Crystal, Space group, Theory, Result
BaAuZn2Ga, I4mm, r2SCAN meta-GGA, quadrupole coupling size (Au) 153 MHz; highest NQR line (Au) 76.4 MHz
NaNd2OsO6, P21/c, r2SCAN meta-GGA, quadrupole coupling size (Os) 86.3 MHz; highest NQR line (Os) 43.4 MHz
Ba3AuIn3Ge2, P-62m, r2SCAN meta-GGA, quadrupole coupling size (Au) 67.3 MHz; highest NQR line (Au) 33.6 MHz
La4CoGe, C2/c, r2SCAN meta-GGA, quadrupole coupling size (Ge) 31.3 MHz; highest NQR line (Ge) 5.16 MHz
calcium iridate, R-3c, r2SCAN meta-GGA, quadrupole coupling size (Ir) 169 MHz; highest NQR line (Ir) 84.6 MHz
BiIrCl6, C2, r2SCAN+rVV10, quadrupole coupling size (Ir) 41.3 MHz; highest NQR line (Ir) 22.7 MHz
CaIrPtSi2, I-4m2, r2SCAN meta-GGA, quadrupole coupling size (Ir) 227 MHz; highest NQR line (Ir) 114 MHz; field gradient Vzz (Pt) -4.61 ×10²¹ V/m²; field gradient's asymmetry (Pt) 0.00; field gradient's asymmetry (Si) 0.75
Sc4AuZn3, P4/mmm, r2SCAN meta-GGA, quadrupole coupling size (Au) 13.0 MHz; highest NQR line (Au) 6.52 MHz
La2IrPt3Sb4, P-4m2, r2SCAN meta-GGA, quadrupole coupling size (Ir) 304 MHz; highest NQR line (Ir) 152 MHz
CuAu2, I4/mmm, r2SCAN meta-GGA, quadrupole coupling size (Au) 55.8 MHz; highest NQR line (Au) 27.9 MHz
KHgScF6, P-31c, r2SCAN meta-GGA, quadrupole coupling size (Hg) 119 MHz; highest NQR line (Hg) 59.4 MHz
La4Ir6O19, I23, r2SCAN meta-GGA, quadrupole coupling size (Ir) 533 MHz; highest NQR line (Ir) 269 MHz
Ca2AuZn7, P-4m2, r2SCAN meta-GGA, quadrupole coupling size (Au) 77.3 MHz; highest NQR line (Au) 38.7 MHz
CaIrGa2Al2, Pmma, r2SCAN meta-GGA, quadrupole coupling size (Ir) 24.2 MHz; highest NQR line (Ir) 13.9 MHz
BaIrSi, Cmce, r2SCAN meta-GGA, quadrupole coupling size (Ir) 582 MHz; highest NQR line (Ir) 315 MHz; field gradient Vzz (Si) 7.00 ×10²¹ V/m²
LaHg3, P63/mmc, r2SCAN meta-GGA, quadrupole coupling size (Hg) 119 MHz; highest NQR line (Hg) 67.2 MHz
PdAu2Sn3, R-3c, r2SCAN meta-GGA, quadrupole coupling size (Au) 202 MHz; highest NQR line (Au) 101 MHz
Cu2HgGeTeS3, Cm, r2SCAN meta-GGA, quadrupole coupling size (Hg) 106 MHz; highest NQR line (Hg) 57.4 MHz; field gradient's asymmetry (Ge) 0.18
CsHgF5, Imma, r2SCAN meta-GGA, quadrupole coupling size (Hg) 267 MHz; highest NQR line (Hg) 134 MHz
Sr2Ir2Ga, C2/c, r2SCAN meta-GGA, quadrupole coupling size (Ir) 493 MHz; highest NQR line (Ir) 252 MHz
KCeHgCl6, P-31c, r2SCAN+rVV10, quadrupole coupling size (Hg) 9.66 MHz; highest NQR line (Hg) 4.83 MHz
K2HgSnTe2Se2, Fmm2, r2SCAN+rVV10, quadrupole coupling size (Hg) 75.2 MHz; highest NQR line (Hg) 40.7 MHz
Pd3CuAu, C2/c, r2SCAN meta-GGA, quadrupole coupling size (Au) 69.5 MHz; highest NQR line (Au) 35.4 MHz
MgAu2Ga, P63/mmc, r2SCAN meta-GGA, quadrupole coupling size (Au) 137 MHz; highest NQR line (Au) 68.7 MHz
Hf4Ru3Ir, I4/mmm, r2SCAN meta-GGA, quadrupole coupling size (Ir) 24.4 MHz; highest NQR line (Ir) 12.2 MHz
Zr2Au, I4/mmm, r2SCAN meta-GGA, quadrupole coupling size (Au) 292 MHz; highest NQR line (Au) 146 MHz
EuAu2Si2, I4/mmm, r2SCAN meta-GGA, quadrupole coupling size (Au) 115 MHz; highest NQR line (Au) 57.4 MHz; field gradient Vzz (Si) 0.10 ×10²¹ V/m²; field gradient's asymmetry (Si) 0.23
La2Ni4AuSi3, P-4m2, r2SCAN meta-GGA, quadrupole coupling size (Au) 236 MHz; highest NQR line (Au) 118 MHz
Ta2RuPt, I4/mmm, r2SCAN meta-GGA, quadrupole coupling size (Ru) 7.43 MHz; highest NQR line (Ru) 2.23 MHz; field gradient Vzz (Pt) 6.03 ×10²¹ V/m²; field gradient's asymmetry (Pt) 0.00
RbAuNpTe3, Cmcm, r2SCAN+rVV10, quadrupole coupling size (Au) 75.0 MHz; highest NQR line (Au) 37.6 MHz
Ni2Pt8Au, C2/m, r2SCAN meta-GGA, quadrupole coupling size (Au) 39.3 MHz; highest NQR line (Au) 20.9 MHz
ScAuAl2, Cmcm, r2SCAN meta-GGA, quadrupole coupling size (Au) 180 MHz; highest NQR line (Au) 90.9 MHz